First-principles data

1. bare NiSi(010), in the setting Pnma, whose b is the shortest axis, surface Ni atom (bonded to 4 Si; level with the surface's top heavy atom; one of 4 alike): r2SCAN on r2SCAN+rVV10 geometries (remark: the thin slab distorts; the surface is metastable, as it has a lower form) Ni Bader charge (ground state) -0.56 e, final-state partial charge on Ni from Bader analysis, including the charge of the core hole -0.13 e
2. pristine NiAl (110) facet, surface Ni atom (bonded to 6 Al and 4 Ni, and to O of the adsorbate; 0.2 Å below the adsorbate-free surface's top heavy atom; one of 2 alike) beside reacted H2O2 (split into 2 × OH (on Al and Ni)), areal coverage of 1.08 per square nanometer: r2SCAN on r2SCAN+rVV10 geometries (remark: other products may be lower) Ni Bader charge (ground state) -1.33 e, final-state partial charge on Ni from Bader analysis, including the charge of the core hole -0.62 e